First-principles data

We ran DFT (r2SCAN) on SrRuRhAs<sub>2</sub> [I-4m2, #119] and found that its occupation n_4p per As atom is 3.7 and its E<sub>F</sub>-referenced center of mass of the occupied As 4p partial DOS is -4.38 eV. When Ba<sub>3</sub>Ir<sub>2</sub>Zn<sub>7</sub> [I4/mmm, #139] is calculated with DFT (r2SCAN), the occupation n_5p per Ba atom is 6.0, the E<sub>F</sub>-referenced center of mass of the occupied Ba 5p partial DOS is -14.28 eV, the occupation n_5d per Ir atom is 8.7, the E<sub>F</sub>-referenced center of mass of the occupied Ir 5d partial DOS is -2.55 eV, the occupation n_3d per Zn atom is 10 and the E<sub>F</sub>-referenced center of mass of the occupied Zn 3d partial DOS is -7.09 eV. We ran r²SCAN+rVV10 on Sr<sub>2</sub>AgAs [Amm2, #38] and found that its occupation n_4d per Ag atom is 9.9, its E<sub>F</sub>-referenced center of mass of the occupied Ag 4d partial DOS is -4.79 eV, its occupation n_4s per As atom is 1.8, its E<sub>F</sub>-referenced center of mass of the occupied As 4s partial DOS is -10.04 eV, its occupation n_4p per As atom is 4.8 and its E<sub>F</sub>-referenced center of mass of the occupied As 4p partial DOS is -1.73 eV. We ran DFT (r2SCAN) on BaBi(CO<sub>3</sub>)<sub>2</sub> [C2/c, #15] and found that its occupation n_2p per C atom is 1.3, its E<sub>F</sub>-referenced center of mass of the occupied C 2p partial DOS is -7.91 eV, its occupation n_2p per O atom is 4.7 and its E<sub>F</sub>-referenced center of mass of the occupied O 2p partial DOS is -5.14 eV. We ran DFT (r2SCAN) on Pd9ZnSb2 [P4/mmm] and found that its occupation n_5p per Sb atom is 3.0 and its E<sub>F</sub>-referenced center of mass of the occupied Sb 5p partial DOS is -4.89 eV. When WRhPt<sub>2</sub> [I-4m2, #119] is calculated with DFT (r2SCAN), the occupation n_5d per W atom is 4.8, the E<sub>F</sub>-referenced center of mass of the occupied W 5d partial DOS is -3.57 eV, the occupation n_4d per Rh atom is 8.2, the E<sub>F</sub>-referenced center of mass of the occupied Rh 4d partial DOS is -3.04 eV, the occupation n_5d per Pt atom is 8.9 and the E<sub>F</sub>-referenced center of mass of the occupied Pt 5d partial DOS is -4.13 eV. When LaTiSbO<sub>6</sub> [Pna2<sub>1</sub>, #33] is calculated with DFT (r2SCAN), the occupation n_5s per Sb atom is 0.7, the mean energy of the filled antimony 5s states measured from the valence band edge is -7.55 eV, the occupation n_5p per Sb atom is 1.0, the mean energy of the filled antimony 5p states measured from the valence band edge is -4.44 eV, the occupation n_2p per O atom is 4.9 and the mean energy of the filled oxygen 2p states measured from the valence band edge is -1.99 eV. When MgPtAuIn [F-43m, #216] is calculated with DFT (r2SCAN), the occupation n_5p per In atom is 2.7 and the E<sub>F</sub>-referenced center of mass of the occupied In 5p partial DOS is -3.98 eV.